DFT results

Compound  System  Functional  Remark  Result
H2* + O* → OH* + H* on the mixed aluminum–ruthenium-terminated (110) surface of RuAl  -  rev-vdW-DF2  not checked against measurements  Δ_rE for separately adsorbed species 0.10 eV
gaseous GaMe3(thf)  name: trimethyl(tetrahydrofuran)gallium  ωB97X-D3(BJ)  -  energy of zero-point vibrations 6.190 eV
amorphous InGaZnO4 (cooled at 3 K/ps)  In atom (bonded to 6 O; 3.06 Å from the defect) at interstitial H (charge +1; as a hydroxyl; nearest metals Ga at 2.4 Å, Zn at 2.5 Å, In at 2.6 Å, In at 3.1 Å and Zn at 3.1 Å)  r2SCAN meta-GGA  such values missed their lab check, which had only other elements; a learned potential made the glass  ¹¹⁵In quadrupolar coupling constant C_Q -175 MHz; η_Q 0.10
an O vacancy with added 2 H near the interface of SiO2 on 4H-SiC(11-20)  0.6 Å into the amorphous SiO2 from interface 1  HSE06 hybrid DFT  one site in one model; the passivant doesn't stay bonded at the defect  net magnetic moment (spin only) in charge state +4 0.00 Bohr magnetons